DFT (r2SCAN) predicts that TiP2 (Pnma) has a resistivity–mean free path product along the worst axis of 73.4 ×10⁻¹⁶ Ω m².
r2SCAN+rVV10 predicts that yellow-phase RbPbI$_{3}$ has a compression modulus of 17 GPa.